BLYP run on CNNb2 (No. 25) finished: D(E) averaged from about 0.2 eV below to about 0.2 eV above EF = 0.580 states/eV per atom, mean Fermi velocity ⟨vF⟩ = 3.451 10⁵ m/s
WC run on CuAlSe2 (copper aluminum selenide) (No. 38) finished: D(E) averaged from about 0.2 eV below to about 0.2 eV above EF = 0.198 states/eV per atom, mean Fermi velocity ⟨vF⟩ = 8.484 10⁵ m/s
DFT-r2SCAN run on AgAu3Se2 (No. 166) finished: D(E) averaged from about 0.2 eV below to about 0.2 eV above EF = 0.456 states/eV per atom
vdW-DF-C09 run on AuLa2Pb3Si3 (No. 38), at 1 GPa finished: D(E) averaged from about 0.2 eV below to about 0.2 eV above EF = 0.563 states/eV per atom
RPBE run on ordered CdSe0.75S0.25 (No. 221), +2% biaxial strain in the (001) plane (remark: doubtful) finished: D(E) averaged from about 0.2 eV below to about 0.2 eV above EF = 0.123 states/eV per atom
DFT (LDA) run on BiSe4V (No. 187), +4.5% shear strain between [11-20] and [0001] finished: D(E) averaged from about 0.2 eV below to about 0.2 eV above EF = 0.590 states/eV per atom, spin polarization near EF = -24.20 %, maximum local spin moment = 1.129 μ_B
RPBE run on CsCl-type AlRu finished: D(E) averaged from about 0.2 eV below to about 0.2 eV above EF = 0.839 states/eV per atom, mean Fermi velocity ⟨vF⟩ = 5.303 10⁵ m/s
DFT-PBE run on AlNaPb (No. 129) (remark: doubtful) finished: D(E) averaged from about 0.2 eV below to about 0.2 eV above EF = 0.206 states/eV per atom
PBE+D3(BJ) run on PtSTe (No. 156) finished: D(E) averaged from about 0.2 eV below to about 0.2 eV above EF = 0.256 states/eV per atom, free-carrier plasma energy averaged over all directions = 3.110 eV, unscreened plasma frequency along c = 2.720 eV, bulk resistivity × MFP, directional mean = 27.83 10⁻¹⁶ Ω m², ρ0λ along c = 29.81 10⁻¹⁶ Ω m²
DFT-PBE run on C4NbTa2Ti (No. 10), +0.75% biaxial strain in the (001) plane finished: D(E) averaged from about 0.2 eV below to about 0.2 eV above EF = 0.348 states/eV per atom
DFT-PBEsol run on PtCuSn2 (P-3m1), -0.8% biaxial strain in the (0001) plane finished: D(E) averaged from about 0.2 eV below to about 0.2 eV above EF = 0.347 states/eV per atom, mean Fermi velocity ⟨vF⟩ = 9.466 10⁵ m/s, mean in-plane stress σ∥ (positive = tensile) = -1.355 GPa
DFT (LDA) run on CdFeMnPb (No. 99), at 1.5 GPa finished: D(E) averaged from about 0.2 eV below to about 0.2 eV above EF = 0.863 states/eV per atom, mean Fermi velocity ⟨vF⟩ = 2.632 10⁵ m/s, spin polarization near EF = -65.73 %, maximum local spin moment = 3.817 μ_B
DFT (LDA) run on ε-tantalum(III) nitride (No. 189) finished: D(E) averaged from about 0.2 eV below to about 0.2 eV above EF = 0.098 states/eV per atom
DFT-PBE run on CoGe2Ni3Si2 (No. 6), +0.8% biaxial strain in the (010) plane finished: D(E) averaged from about 0.2 eV below to about 0.2 eV above EF = 0.306 states/eV per atom, ΔE vs. the undeformed cell = 0.399 meV per atom, mean in-plane stress σ∥ (positive = tensile) = 0.802 GPa
DFT-PBE run on VWSi4 (C2/m), +3% biaxial strain in the (001) plane finished: D(E) averaged from about 0.2 eV below to about 0.2 eV above EF = 0.343 states/eV per atom, ΔE vs. the undeformed cell = 29.05 meV per atom, mean in-plane stress σ∥ (positive = tensile) = 11.04 GPa
DFT-PBEsol run on ordered EuCd0.5Zn0.5 (No. 123) (remark: doubtful) finished: D(E) averaged from about 0.2 eV below to about 0.2 eV above EF = 1.433 states/eV per atom, mean Fermi velocity ⟨vF⟩ = 2.049 10⁵ m/s, spin polarization near EF = 65.08 %